{"compound": "gaseous [In(NEt2)3]2", "method": "PBE0-D3(BJ)", "shortest In-N distance (centre to ligand) [Å]": 2.063, "longest In-N distance (centre to ligand) [Å]": 2.259, "intrinsic atomic orbital charge on the central In [e]": 0.96, "Bader charge on the central In [e]": 1.65, "distance between the two central atoms [Å]": 3.307}